{"compound": "amorphous In-Ga-Zn oxide (In:Ga:Zn = 1:3:6)", "system": "Zn atom (bonded to 4 O; 3.99 Å from the defect) at an O vacancy holding one H (charge -1; as H on metal; the missing O was bonded to 1 In, 2 Ga and 1 Zn; nearest metals Ga at 1.7 Å, Ga at 1.7 Å, Zn at 1.9 Å, In at 2.6 Å and Ga at 3.2 Å)", "method": "r²SCAN", "remark": "not checked against measurements; a learned potential made the glass; metals trap two of the electrons, and in HSE06 such forms are almost never as stable as charge +1; without the cell's charged background, about 0.2 eV higher per unit of positive charge; with the core hole its sign may differ", "initial-state chemical shift of the Zn 1s binding energy from its mean in the defect-free film [eV]": -0.30, "Zn 1s binding energy shift in the initial-state approximation, relative to the same atom without the defect [eV]": 0.01}
{"compound": "bare Ag(111) following chlorine adsorption, 3.5 × 10¹⁴ cm⁻² Cl added", "system": "reaction Cl(g) → Cl(surface), 0.86 nm² cell", "method": "rev-vdW-DF2//r2SCAN+rVV10", "remark": "r2SCAN+rVV10 missed its lab check", "average ΔE of reaction over the coverage range from zero to the present coverage [eV]": -3.09}
{"compound": "amorphous HfO2 surface with an OH density of 6.7 nm⁻²", "system": "reaction O-H* + Hf(OtBu)4 → O-Hf(OtBu)3* + tBuOH (Hf(OtBu)4 = tetrakis(tert-butoxo)hafnium) at a full inhibitor layer of bis(dimethylamino)dimethylsilane (bound by SiMe2(NMe2)2 + H* → SiC4H12N* + C2H7N; 1.7 per nm²), less one molecule per cell,, 1.19 nm² cell", "method": "HSE06-D3(BJ)//r2SCAN+rVV10", "remark": "not checked against measurements; crowded by its periodic images; one patch of a glass that a learned potential made", "activation energy Ea referenced to the adsorbed state [eV]": 0.52}
{"compound": "amorphous InGaZnO4 (cooled at 270 K/ps)", "system": "O atom (bonded to 3 In and 1 Ga; 2.68 Å from the defect) at an O vacancy holding one H (charge -1; as H on metal; the missing O was bonded to 2 In, 1 Ga and 1 Zn; nearest metals In at 1.9 Å, Ga at 1.9 Å, Zn at 2.0 Å, In at 2.7 Å and Ga at 3.6 Å)", "method": "LAK on r2SCAN geometries", "remark": "such values missed their lab check; a learned potential made the glass; it may ionize in a larger cell; metals trap two of the electrons, and in HSE06 such forms are almost never as stable as charge +1", "¹⁷O quadrupole coupling constant (C_Q) [MHz]": 2.92}
{"compound": "the reaction CH3C(CH2)CH2* → CH3C(CH)CH2* + H* on Mo(321)", "method": "harmonic transition-state theory on r2SCAN+rVV10//rev-vdW-DF2", "remark": "the same calculation in rev-vdW-DF2 missed its lab check on barriers", "log10 of the forward rate constant in s⁻¹ at 200 °C": 4.9, "log10 of the forward rate constant in s⁻¹ at 300 °C": 6.3, "log10 of the forward rate constant in s⁻¹ at 400 °C": 7.3, "300 °C reverse rate constant per site at unit coverages, log10(k/s⁻¹)": 2.4}
{"compound": "amorphous Al2O3 surface with an OH density of 7.2 nm⁻²", "system": "reaction O-H* + HfCl4 → O-HfCl3* + HCl at a full inhibitor layer of (dimethylamino)trimethylsilane (bound by SiMe3(NMe2) + H* → SiC3H9* + C2H7N; 2.7 per nm²), 1.11 nm² cell, gas at 10 Pa", "method": "transition-state theory on HSE06-D3(BJ)//r2SCAN+rVV10", "remark": "not checked against measurements; one patch of a glass that a learned potential made; the slab has a lower form; with estimated vibrations", "log10 of the net turnover frequency in s⁻¹ at 150 °C, neglecting competing reactions": 0.6, "log10 of the net turnover frequency in s⁻¹ at 250 °C, neglecting competing reactions": 0.2, "log10 of the net turnover frequency in s⁻¹ at 350 °C, neglecting competing reactions": -0.1}
{"compound": "monoclinic (P21/c) HfO2 with La on 3.12% of the cation sites and F on 1.56% of the anion sites", "system": "stress-free, one quasi-random Hf31LaO63F cell", "method": "r2SCAN+rVV10", "mean qB(La) [e]": 2.15, "mean qB(Hf) [e]": 2.72, "mean qB(O) [e]": -1.36, "mean qB(F) [e]": -0.80}
{"compound": "amorphous In-Ga-Zn-O (In:Ga:Zn = 1:1:2)", "system": "In atom (bonded to 6 O; 3.51 Å from the defect) at an O vacancy (charge 0; the missing O was bonded to 2 Ga and 1 Zn; nearest metals Ga at 1.4 Å, Ga at 1.4 Å, Zn at 2.1 Å, In at 3.1 Å and Zn at 3.2 Å)", "method": "r²SCAN", "remark": "not checked against measurements; a learned potential made the glass; with the core hole its sign may differ", "initial-state chemical shift of the In 1s binding energy from its mean in the defect-free film [eV]": -0.26, "In 1s binding energy shift in the initial-state approximation, relative to the same atom without the defect [eV]": 0.02}